Simulation summary

We ran r2SCAN on VIrGe in F-43m and found that its mean atomic volume is 16 Å3/atom.

When the (102) surface of Fe2AlGe2 in P-4c2 is calculated with r2SCAN, the γ_surf is 1.0 J/m2.

We ran r2SCAN+rVV10 on Bi3W4P3S8 in P3 and found that its mean atomic volume is 23 Å3/atom.

When As2O2S in Pc (gap: HSE06, wavelength: 193, period: 100, width: 30, height: 150) is calculated with r2SCAN+rVV10 with the gap of HSE06, with independent particles, the 193 nm refractive index (RI) of the film is 2.05 and the extinction coefficient k of the film at 193 nm is 1.22.

We ran HSE06 on Na2LiTaNb2O6 in R3m and found that its calculated E_gap is 2.1 eV.

We ran Boltzmann equation in r2SCAN on FeRuP8 in C2 (temperature: 300) and found that its lattice thermal conductivity (κ_xx + κ_yy + κ_zz)/3 at room temperature in r2SCAN is 28.2 W/(m K), its lattice thermal conductivity along the least conductive direction at room temperature (BTE, r2SCAN) is 22.55 W/(m K), its ratio of maximum to minimum directional lattice thermal conductivity at room temperature from the Boltzmann transport equation with the r2SCAN functional is 1.49, its average frequency-normalised phonon linewidth at room temperature (Boltzmann transport, r2SCAN) is 0.27 % and its wave-like tunneling fraction of the lattice thermal conductivity at room temperature from the Boltzmann transport equation with r2SCAN is 0.28 %.

We ran HSE06 on Sr2RuC18H18Br2Cl4 in P-1 and found that its calculated E_gap is 2.4 eV.

We ran PBEsol on HfTeS in C2/m and found that its formation energy is -1.2 eV per atom.

We ran Boltzmann equation in r2SCAN+rVV10 on Zn2InNS2 in Cmc21 (temperature: 300) and found that its average lattice thermal conductivity at room temperature (r2SCAN+rVV10) is 15.0 W/(m K), its lattice thermal conductivity along the least conductive direction at room temperature (BTE, r2SCAN) is 14.11 W/(m K), its ratio of maximum to minimum directional lattice thermal conductivity at room temperature from the Boltzmann transport equation with the r2SCAN functional is 1.12, its average frequency-normalised phonon linewidth at room temperature (Boltzmann transport, r2SCAN) is 1.00 % and its wave-like tunneling fraction of the lattice thermal conductivity at room temperature from the Boltzmann transport equation with r2SCAN is 1.00 %.

When CaCuO3 in Pnma is calculated with r2SCAN, the shear modulus μ is 54 GPa and the modulus of elasticity is 145 GPa.

We ran HSE06 on Ag2MgSnTe4 in I-4 and found that its calculated E_gap is 1.1 eV.

We ran r2SCAN+U on MnSc2GeO6 in R3 (temperature: 300) and found that its four-phonon contribution to the total scattering rate of heat-carrying phonons at room temperature (BTE, r2SCAN+U) is 4.5 % and its thermal-conductivity-weighted median phonon mean free path Λ_50 at room temperature (Boltzmann transport, r2SCAN with Hubbard U) is 57.3 nm.

We ran r2SCAN on TaZn2Al in P4/mmm and found that its net magnetization is 0.0 μB/atom.

We ran HSE06, of the electrons alone, at long wavelengths on Al2O3 in Cm and found that its refr. index is 1.676 and its linear birefringence is 0.035. In the lab, Al2O3 (phase not stated) shows a refractive index of 1.76 (at 760 nm). In the lab, Al2O3 (sapphire, R-3c) shows a size of the birefringence of 0.008 (single crystal, at 1053 nm).

When CsCdP in Cmce is calculated with r2SCAN+rVV10, the mean atomic volume is 34 Å3/atom.

We ran r2SCAN on CaAl2C2 in P63/mmc and found that its formation energy is -0.3 eV per atom.